Calculated properties

Crystal, Symmetry, Case, Theory, Remark, Result
Nb3Mo2Ru, P4/mmm, -, r2SCAN, -, magnetic moment 0.00 μB per atom
Ag2HgGeSe4, I-4, -, HSE06+D3, -, volume 25.5 Å³ per atom
Y3InO6, R-3, -, r2SCANh, -, magnetic moment 0.00 μB per atom
gamma-trititanium pentaoxide, C2/c, (10-1) surface plane, r2SCAN+rVV10, -, surface energy 1.33 J/m²
ZnInAsSe, R3m, (11-20) surface plane, r2SCAN+rVV10, -, ionization energy 5.41 eV
L10 FePt, P4/mmm, -, r2SCAN, -, elongation of the equilibrium shape 1.02; flatness of the equilibrium shape 1; mean surface energy of the equilibrium shape 1.963 J/m²; formation energy of a 5 nm particle -0.118 eV per atom; sphericity of the equilibrium shape 0.92
K6PdSn2, R-3m, -, r2SCAN, -, volume 39.4 Å³ per atom
Nd5Bi3, P6_3/mcm, -, r2SCAN, -, bulk modulus 58 GPa
LiCa2Pd3, R-3m, -, r2SCAN, -, bulk modulus 74 GPa
Mn2FeGe3, Cmmm, carbon in an interstitial position, r2SCAN, with the framework broken, binding energy of one added C atom -3.14 eV
GdTiO3, Pnma, element: Ti, PBEsol+U+V, -, mean U by linear response 5.69 eV; mean V to the ligands by linear response 0.96 eV; d share of the valence-band top by PBEsol+U+V 63 %
Ba4SnS5, R-3m, -, "a learned potential, harmonic, on a structure that the potential relaxed and DFT didn't", -, "lowest optical phonon at Γ (negative if imaginary) by a learned potential -35 cm⁻¹; highest phonon at Γ without the LO shift by a learned potential 263 cm⁻¹; lowest phonon among the waves that double the cell (negative if imaginary) by a learned potential -68 cm⁻¹; most imaginary phonon (negative, or 0 if there is none) by a learned potential -68 cm⁻¹; top of the phonon spectrum by a learned potential 273 cm⁻¹"